First-principles data

## cyclo[CH(CH3)CH2CH2CH2CH2] adsorbed on Si-terminated ZrSi2(021) (axes c < a < b)
rev-vdW-DF2 results
remark: this method missed its lab check
ΔE_ads (negative for stable adsorption): -0.50 eV
formation energy w.r.t. CH₄(g) + H₂(g): 3.50 eV

## BHOC(CH3)(CHC(CH3)(O)) adsorbed on Ir(111)
rev-vdW-DF2 results
remark: some starts fell apart, so it may be short-lived
total net Bader charge summed over the adsorbate atoms: -0.06 e
work function shift on adsorption at 1 adsorbate per 1.03 nm²: -0.98 eV
highest harmonic wavenumber of the adsorbate: 3057 cm-1

## transition state for the gas-phase reaction of Al(CH₃)₃ with Si(OH)₂(OSiH₃)₂ to give Al(OSi(OH)(OSiH₃)₂)(CH₃)₂ and CH₄, singlet path; second reactant: a molecular model of a geminal silanol; surface modeled: silica
ωB97X-D3(BJ) results
unsigned imaginary frequency νi: 1098 cm-1
r_Al–H (extra reactant–reactant bond): 1.82 Å
MBO(Al–H) for the additional bond between reactants 1 and 2: 0.15
Hirshfeld charge of the first reactant fragment: -0.02 e

## perovskite SrTiO3 with 1 Ba for Sr in 4 formula units, (001) film clamped to the lattice of LaNiO3, space group Cmm2
PBEsol results
remark: not checked against measurements; for one orientation of the dopants
lowest Γ-point optical phonon frequency (20-atom cell, no LO-TO splitting): 76 cm-1
highest optical phonon frequency at q = 0 (20-atom cell, no non-analytical correction): 847 cm-1

## gas-phase reaction Bi(NEtMe)3 + H2O → Bi(NEtMe)2(OH) + HNEtMe
ωB97M-V//PBE0-D3(BJ) results
remark: not checked against measurements
298 K reaction enthalpy: -25.9 kJ mol⁻¹
G(products) − G(reactants) at 298 K and 1 bar: -39 kJ mol⁻¹
G(products) − G(reactants) at 500 K and 1 bar: -48 kJ mol⁻¹
G(products) − G(reactants) at 700 K and 1 bar: -58 kJ mol⁻¹

## RuAl(110) with 6.0 chlorine atoms per square nanometre on the terrace, etch step *AlCl + *Cl → AlCl2(g) (the Al is an adatom, and takes Cl from the terrace), 1.00 nm² supercell
RPBE//r2SCAN+rVV10 results
remark: not checked against measurements; its electronic state is in doubt; r2SCAN+rVV10's magnetism here may be an artefact; the open-shell product is less sure
reaction energy to the separated products: 2.51 eV
desorption energy of the volatile product: 2.53 eV

## monoclinic P21/c ZrO₂ with 6.25% cation-site Sr doping and 3.12% of O sites vacant for charge compensation, film constrained in plane to the (001) net of the polar phase, biaxially strained by 0%, own lowest-energy orientation, alloy modeled by one Zr₃₀Sr₂O₆₂ SQS
r2SCAN+rVV10 results
remark: not checked against measurements
shortest cell edge in the pseudocubic setting: 5.067 Å
middle pseudocubic lattice parameter: 5.293 Å
longest pseudocubic lattice parameter: 5.313 Å

## CH₂F–CH₂F bond cleavage in gas-phase CH₂FCH₂F, parent molecule: 1,2-difluoroethane
ωB97M-V//ωB97X-D3(BJ) results
remark: not checked against measurements
BDE(0 K): 3.93 eV

## zinc oxide (ZnO), magnesium–lithium complex (MgZn–LiZn), in the q = -1 charge state
r2SCAN results
remark: such values missed their lab check, which had only other elements
ΔEB(Zn 2p) relative to the perfect crystal (initial state, mean of 2 atoms 2.7 Å from the defect centre): -0.53 eV
ΔEB(Zn 2p) relative to the perfect crystal (initial state, mean of 2 atoms 2.8 Å from the defect centre): -0.49 eV
initial-state Zn 2p core-level binding energy shift relative to the pristine crystal for an atom 3.9 Å from the defect center: -0.47 eV
ΔEB(Zn 2p) relative to the perfect crystal (initial state, mean of 2 atoms 4.6 Å from the defect centre): -0.48 eV

## dried a-SiO₂ with strained, exposed Si atoms and 1.4 free OH groups per nm², C atom (bonded to H and 2 C) of intact adsorbed acetylacetone (enol), adsorbate coverage of 0.69 per nm²
r2SCAN on r2SCAN+rVV10 geometries results
remark: one small patch, and a learned potential made the glass; the surface is metastable, as it has a lower form; at best metastable, as a reacted form is lower
ground-state partial charge on C from Bader analysis: 0.16 e
QTAIM charge of C in the presence of the core hole, including the hole's charge: -1.25 e
number of electrons gained by the adsorbate on core-hole formation from Bader analysis, which overestimates the charge transfer: 0.11

## the gas-phase reaction Ti(NMe2)4 + HF → TiF(NMe2)3 + HNMe2
transition-state theory on r2SCAN-D4//PBE0-D3(BJ) results
remark: not checked against measurements; the reactants first form a complex; the barrier from the reactants' complex may be much higher
log10 k_eff (s⁻¹) per molecule at 100 Pa co-reactant pressure and 400 °C: 6.3

## MoC [P-6m2], Cu on C's site
optB86b-vdW on r2SCAN geometries results
remark: not checked against measurements
Cu impurity formation energy, referenced to bulk Cu and diamond: 5.46 eV